Si3Ge:Al (P-4m2, [Al] = 7.5×10²⁰ cm⁻³, 2.08% of Si sites), ordered alloy, periodic array of neutral dopants, site beside 2 Si and 2 Ge, at the undoped r2SCAN lattice, site symmetry mm2, no spin-orbit coupling by LAK on r2SCAN geometries (remark: not checked against measurements; another form is close in energy, and other methods may prefer it) → Fermi level below the valence band edge (undoped host with as many holes in jellium) 0.278 eV
2H-phase MoSe2 (P63/mmc) with 4.17% Nb-for-Mo substitution (dopant concentration 6.7×10²⁰ cm⁻³), neutral dopants periodically arranged in the layered bulk, cell fixed to the undoped r2SCAN+rVV10 one, spin-orbit interaction omitted by TASK on r2SCAN+rVV10 geometries (remark: not checked against measurements; the sampled k-points may miss some valleys) → Fermi level below the valence band edge 0.263 eV, Fermi level below the conduction band edge 1.442 eV
SiGe:Al (F-43m, [Al] = 1.5×10²¹ cm⁻³, 6.25% of the Ge sublattice), chemically ordered alloy, periodic neutral impurities, r2SCAN lattice of the undoped host, spin-orbit coupling neglected by HSE06 on r2SCAN geometries (remark: not checked against measurements) → Fermi level below the valence band edge (undoped host with as many holes in jellium) 0.450 eV
3C-SiC (F-43m) with B on 3.12% of the Si sites (1.5×10²¹ cm⁻³), periodic array of neutral dopants, at the undoped r2SCAN lattice, no spin-orbit coupling by LAK on r2SCAN geometries (remark: not checked against measurements) → Fermi level below the valence band edge (undoped host with as many holes in rigid bands) 0.163 eV, density of states at the Fermi level (undoped host with as many holes in rigid bands) 1.3e+22 per eV per cm³
Si3Ge:Ga (P-4m2, [Ga] = 3.8×10²⁰ cm⁻³, 3.12% of Ge sites), chemically ordered alloy, periodic neutral impurities, r2SCAN lattice of the undoped host, spin-orbit coupling neglected by LAK on r2SCAN geometries (remark: not checked against measurements) → Fermi level below the valence band edge (undoped host with as many holes in rigid bands) 0.182 eV, density of states at the Fermi level (undoped host with as many holes in rigid bands) 3.4e+21 per eV per cm³
GaAs (F-43m) with Be on 1.56% of the Ga sites (3.4×10²⁰ cm⁻³), periodic array of neutral dopants, at the undoped r2SCAN lattice, no spin-orbit coupling by TASK on r2SCAN geometries (remark: not checked against measurements) → Fermi level below the valence band edge (undoped host with as many holes in rigid bands) 0.151 eV, density of states at the Fermi level (undoped host with as many holes in rigid bands) 3.5e+21 per eV per cm³
diamond-structure Ge (Fd-3m) in which B replaces 1.85% of the atoms (N_B = 8.1×10²⁰ cm⁻³), neutral dopants arranged periodically, fixed undoped r2SCAN cell, without spin-orbit interaction, E_c evaluated at L by HSE06 on r2SCAN geometries (remark: not checked against measurements) → Fermi level below the valence band edge (undoped host with as many holes in rigid bands) 0.358 eV, density of states at the Fermi level (undoped host with as many holes in rigid bands) 3.7e+21 per eV per cm³
bulk InAs (F-43m) in which 3.12% of the indium sites are occupied by magnesium (impurity density 5.6×10²⁰ cm⁻³), ordered neutral dopants, r2SCAN+rVV10 lattice parameters of the pristine host, spin-orbit coupling neglected by r2SCAN (remark: not checked against measurements) → Fermi level below the valence band edge (undoped host with as many holes in jellium) 0.181 eV